formula & system & theory & remark & result \\
\hline
Ni adatom on free-standing single-layer 1T-PtSe$_2$ with a V_Pt monovacancy & - & r2SCAN+rVV10 & this method missed its lab check; a much deeper state that heals the lattice may be missing; a lower state that displaces an atom of the sheet isn't counted & maximum binding energy over all sites, relative to the free atom (positive = bound) 4.90 eV; formation energy at the most stable site, referenced to bulk Ni -0.05 eV \\
amorphous InGaO_x (In/Ga = 3/1) & O atom (bonded to 4 In at 2.13 to 2.32 Å), defect-free, quenched sample 1 & r²SCAN & such values missed their lab check; a learned potential made the glass & ¹⁷O C_Q -2.02 MHz; EFG asymmetry parameter η 0.36 \\
molecular O$_2$ at an interstitial site in a-InGaZnO$_4$ generated with a cooling rate of 3 K/ps & at a site beside a void where it rests at charge 0 as a triplet O2 molecule, with O bonded to In at 2.58 Å, and O bonded to no metal, Fermi level at the conduction band minimum, against O2 gas & HSE06 (relaxed in HSE06) & a learned potential made the glass; not checked against measurements, and a related check on crystals missed; without dispersion; one site in one model & charged-state formation energy (q = 0) 1.25 eV; charged-state formation energy (q = -1) 0.26 eV; charged-state formation energy (q = -2) -0.44 eV \\
I in place of one Si atom 5.3 Å below the Si-terminated ZrSi2(021) surface & axes c < a < b & r2SCAN+rVV10 on rescaled rev-vdW-DF2 geometries & the same calculation in rev-vdW-DF2 missed its lab check on pure metals & substitutional formation energy E$_f$ (μ_I from gaseous HI minus 1/2 H$_2$, μ_Si from bulk solid Si) 2.13 eV \\
m-phase ZrO$_2$ (P21/c) containing lutetium at 12.5% and niobium at 12.5% of all cations & stress-free, one quasi-random Zr24Lu4Nb4O64 cell & r2SCAN+rVV10 & not checked against measurements & average high-frequency dielectric constant ε$_∞$ 5.01 \\
gaseous thiophene & - & ωB97X-D3(BJ) & - & C–H bond length 1.082 Å; shortest carbon–carbon bond length 1.362 Å; maximum C-C bond length 1.426 Å; C–S bond length 1.709 Å \\
Co(0001) (clean surface) & Mo atom (bonded to 5 Cl, and to 4 Co of the surface) of intact adsorbed MoCl5, coverage 1.19 per nm² & r2SCAN+rVV10 & at best metastable, as a reacted form is lower & minimum Mo–Cl bond length 2.33 Å; maximum Mo–Cl bond length 2.57 Å; minimum Mo–Co bond distance to the substrate 2.57 Å; longest adsorbate–surface Mo–Co bond 3.06 Å; vertical distance above the highest heavy atom of the adsorbate-free surface 2.2 Å \\
the reaction CH3C(C)CHC(CH)CH3* + O* → CH3C(CH)CHC(C)CH2* + OH* on Ru(10-15) & - & rev-vdW-DF2 & this method missed its lab check & activation barrier with respect to the separately adsorbed reactants 1.32 eV \\
gaseous GeH3(OtBu) & name: (tert-butoxy)germane & binary-encounter-Bethe (BEB) theory on Hartree-Fock orbitals with an ωB97M-V threshold & not checked against measurements & peak total electron-impact ionisation cross-section 16.1 Å²; energy of the electron-impact ionisation cross-section maximum 76 eV \\
the gas-phase dissociation FeF(CO) → Fe(CO) + F & - & r2SCAN-D4//ωB97X-D3(BJ) & not checked against measurements; a ground state's spin is unsure & bond dissociation energy at 0 K 5.75 eV \\
dehydrated amorphous SiO$_2$ surface exposing strained silicon atoms and bearing 1.4 free OH groups per square nanometer & Mo atom (in C6H18MoN3; bonded to 3 N, and to 3 O of the surface) of reacted Mo(NMe2)4 (split into C6H18MoN3 (on O) and C2H6N (on Si)), coverage 0.69 per nm² & PBEsol ΔSCF on r2SCAN+rVV10 geometries & not checked against measurements; one small patch, and a learned potential made the glass; the surface is metastable, as it has a lower form; other products may be lower; less sure for a transition metal in a compound & core-level Mo 3d5/2 binding-energy shift (relative to Mo bonded to 4 N in gaseous Mo(NMe2)4) 0.71 eV \\
gas-phase dissociative ionization e⁻ + SiH2Me2 → SiHMe2 + H⁺ + 2 e⁻ & - & r2SCAN-D4//ωB97X-D3(BJ) & not checked against measurements & minimum energy thermochemically required for the reaction at 0 K 17.38 eV \\
the reaction SiHBr* → SiH* + Br* on Si-terminated TiSi(210) (axes b < c < a) & - & RPBE//rev-vdW-DF2 & - & energy barrier for the surface reaction from the adsorbed initial state 0.18 eV \\
the reaction NH* → H* + N* on Al-terminated θ-CuAl2(001) & - & optB88-vdW//rev-vdW-DF2 & not checked against measurements & ΔE$_r$ (each adsorbed species calculated separately) 0.46 eV \\
the product complex of the gas-phase ligand exchange MoCl5 + AlH3 → MoHCl4 + AlH2Cl & doublet & ωB97X-V & - & Hirshfeld fragment charge (first reactant) -0.15 e; net spin population (α − β) on the first reactant moiety 1.00 \\
wurtzite AlN with Be on 12.5% of the cation sites and Si on 12.5% of the cation sites & stress-free, one quasi-random Al36Be6Si6N48 cell, single domain & r2SCAN+rVV10 & this method missed its lab check & piezoelectric charge coefficient (d33) 4.3 pm/V; piezoelectric charge coefficient (d31) -1.7 pm/V; piezoelectric charge coefficient (d15) -2.0 pm/V; effective thin-film piezoelectric constant d33,f, clamped in plane, along c 3.32 pm/V \\